First-principles data

2H-MoS2 (P63/mmc) with 12.5% of the Mo atoms replaced by Ti (2.3×10²¹ cm⁻³), undoped r2SCAN+rVV10 cell shape and volume, layered bulk with periodically placed neutral dopants / r2SCAN+rVV10 (remark: not checked against measurements) / mean linear lattice strain if the cell were freed 0.033 % / lattice strain along c if the cell were freed -1.507 % / lattice strain perpendicular to c if the cell were freed 0.803 % / linear lattice strain per dopant density 0.14 Å³ / calculated change in the band gap from the dopants' lattice strain alone -0.095 eV
InP (indium phosphide) (space group F-43m), ordered alloy with As on 1 of 8 P sites, neutral In8P7As supercell, space group F-43m, (111)[11-2] shear, all other stress components relaxed / RPBE (remark: not checked against measurements; earlier instabilities weren't tested) / ideal shear strength (first peak of the true stress) 4.20 GPa / engineering shear strain at the peak stress 38.5 % / change in the ideal shear strength from the pure host's -4.7 %
cubic Pt (platinum) (space group Fm-3m), cleavage on the (311) plane, for a stepped cleave in a cell measuring 2.79 by 9.24 Å / r2SCAN+rVV10 on r2SCAN geometries (remark: not checked against measurements) / relaxed work of separation (both faces together, for the lowest structure found in r2SCAN) 4.74 J/m²
a-SrTiO3, reaction Sr-O + HCl → Sr-Cl + H-O of one molecule with one Sr-O bond, one representative 2.59 Å Sr–O bond, attacked Sr bonded to 7 O, leaving O bonded to 1 Ti and 3 Sr at 89°, 97° and 110° to the bond, product state / r2SCAN+rVV10 (remark: a learned potential made the glass; other bonds change too; the molecule falls apart with no barrier) / Bader charge of the attacked Sr 1.61 e / Bader charge of the leaving O -1.32 e / Bader charge of the molecule's Cl -0.76 e / Bader charge of the transferred H 0.59 e